Simulation summary

At the DFT (r2SCAN) level, cubic perovskite cesium lead trifluoride shows a calculated lowest direct bandgap of 3.062 eV.
At the DFT (PBE) level, GeHf2O6 [C2, no. 5] (+3.6% (100) biaxial strain, out-of-plane dimension fixed) shows a calculated lowest direct bandgap of 4.315 eV.